{"compound": "(100) Ba₂CdP₂ surface", "space_group": "Cmc2₁, No. 36", "system": "slab thickness = 4.4 Å", "method": "DFT (r2SCAN)", "surface energy [J/m²]": 0.60}
{"compound": "HfVZrCrN₄", "space_group": "Pmm2, No. 25", "method": "DFT (r2SCAN)", "remark": "doubtful: the cell and its end members may not have kept one structure", "energy of mixing from Hf2ZrCrN4 and V2ZrCrN4 in the Pmmm structure [meV/atom]": -47.72}
{"compound": "HfTaS₂Se₂", "space_group": "P2/m, No. 10", "system": "ultrathin sheet, number of layers: 1", "method": "PET-OMAD-S (machine-learned potential)", "remark": "doubtful: it includes the strain energy of another functional's geometry", "energy of formation [eV per atom]": -1.17}
{"compound": "MnFeGe", "space_group": "Pmmn", "system": "Al substituting for Fe, 1 in 8", "method": "PET-OMat-S (machine-learned potential)", "substitution energy [eV]": 0.24}